First-principles data

| Compound | Symmetry | Functional | Result |
|---|---|---|---|
| MgHg2S3 | Cmc21 | r2SCAN and r2SCAN+rVV10 | optical permittivity ε_opt 6.28; lattice contribution to the permittivity ε_latt 6.82; index of refraction (n) 2.51; birefringence 0.027; reflectance in the transparent region below the gap 0.185; αel 22.4 Å³ per formula unit |
| C10H24CdCl2N4S2 | P-1 | HSE06 | optical permittivity ε_opt 2.66; index of refraction (n) 1.63; birefringence 0.180; reflectance in the transparent region below the gap 0.058; αel 37.5 Å³ per formula unit |